When tetragonal MgGeAs2(100) deposited on hexagonal Sc2O2S(0001) is calculated with r²SCAN+rVV10 with HSE06 band edges, the valence offset (film less substrate) is 1.62 eV and the conduction offset (film less substrate) is -0.114 eV. We ran r²SCAN+rVV10 with HSE06 band edges on orthorhombic Ca3VN3(001) deposited on tetragonal MgGeP2(110) and found that its valence offset (film less substrate) is -0.0808 eV and its conduction offset (film less substrate) is -0.259 eV. When trigonal CuScS2(11-20) deposited on rhombohedral NaLuS2(0001) is calculated with r²SCAN+rVV10 with HSE06 band edges, the valence offset (film less substrate) is 0.300 eV and the conduction offset (film less substrate) is -1.10 eV. When tetragonal CdSnAs2(110) deposited on cubic Rb2SnCl6(100) is calculated with r²SCAN+rVV10 with HSE06 band edges, the valence offset (film less substrate) is 2.06 eV and the conduction offset (film less substrate) is -1.52 eV. We ran r²SCAN+rVV10 with HSE06 band edges on P-4m2 Si3Ge(112) [diamond structure (110)] on I4/mmm BaO2(001), fit 2 and found that its valence offset (film less substrate) is 1.29 eV and its conduction offset (film less substrate) is -1.74 eV. We ran r²SCAN+rVV10 with HSE06 band edges on cubic ZnSe(110) deposited on orthorhombic Bi2SiO5(100) and found that its valence offset (film less substrate) is 1.90 eV and its conduction offset (film less substrate) is 0.502 eV. When trigonal BaZnO2(10-10) deposited on orthorhombic BaZnOS(110), coincidence cell 2 is calculated with r²SCAN+rVV10 with HSE06 band edges, the valence offset (film less substrate) is -1.23 eV and the conduction offset (film less substrate) is -0.625 eV. We ran r²SCAN+rVV10 with HSE06 band edges on tetragonal AgAlTe2(110) deposited on tetragonal ZrSiO4(110) and found that its valence offset (film less substrate) is 4.04 eV and its conduction offset (film less substrate) is -0.484 eV.